Computed values

low-density non-crystalline SiO2, one HCl molecule, at one cell's bottleneck, in a ring of 8 Si and 8 O atoms, centred 2.35 Å from the nearest atom of the undisturbed glass, closest contact H to O 1.83 Å | rev-vdW-DF2 on r2SCAN+rVV10 geometries (remark: not checked against measurements; the glass is a bond-switching model; the top is approximate, as no saddle converged) | barrier to permeation (highest point of the easiest path through the glass, relative to the free gas) 0.74 eV | barrier to diffusion (highest point of the easiest path through the glass, relative to the lowest site) 1.10 eV
vacancy-compensated Y-doped Pca2₁ ZrO2, Y on 6.25% of cation sites and vacancies on 1.56% of O sites, (001) film at +1% biaxial strain, one quasi-random Zr30Y2O63 cell, single domain, axis 1 the long one and 3 along the polarization as counted from fluorite | r2SCAN+rVV10 (remark: not checked against measurements) | elastic constant C11 311 GPa | elastic constant C22 363 GPa | elastic constant C33 352 GPa | elastic constant C23 116 GPa | elastic constant C13 95 GPa | elastic constant C12 114 GPa
monoclinic HfO2(010) between Mo(110) electrodes, model's 43 Hf atoms bonded to seven O in the monoclinic HfO2(010) in a stack | PBEsol on r2SCAN geometries (remark: atoms' shifts narrowly missed their lab check; one small model of the interface; the shift's zero is unsure by a few tenths of an eV; the frozen core made Hf's shifts 21% too large in test molecules) | mean initial-state Hf 4f binding-energy shift (relative to the mean line 3 to 5.5 Å from the metal in the monoclinic HfO2(010)) -0.04 eV | lowest initial-state Hf 4f binding-energy shift (relative to the mean line 3 to 5.5 Å from the metal in the monoclinic HfO2(010)) -0.29 eV | highest initial-state Hf 4f binding-energy shift (relative to the mean line 3 to 5.5 Å from the metal in the monoclinic HfO2(010)) 0.20 eV
AlAs (aluminum arsenide), substitutional Na on the Al site (Na_{Al}) | DFT-HSE06 | emission width at 300 K (electron capture at charge -1) 0.30 eV